First-principles data

ωB97M-V//ωB97X-D3(BJ) gives the gas-phase dissociation GaCl(NEtMe)⁺ → Ga(NEtMe) + Cl⁺ (remark: not checked against measurements; the ion is at best metastable) a dissociation energy at 0 K of 8.50 eV.
ωB97M-V//ωB97X-D3(BJ) gives the dissociation of gas-phase HCOOH⁺ into HOCH⁺ and O (parent molecule: formic acid) (remark: not checked against measurements) a dissociation energy at 0 K of 5.24 eV.